DFT results

Within r2SCAN meta-GGA, Pd2P in #62 is found to have a volume of 15 Å³ per atom.
CaHf15O31 in P1 was studied in r2SCAN meta-GGA, where its volume equals 12 Å³ per atom.
Within r2SCAN meta-GGA, SrBO2(OH) in #14 is found to have a volume of 12 Å³ per atom.
Ba2NpSe4 in #55 was studied in r²SCAN+rVV10, where its volume equals 33 Å³ per atom.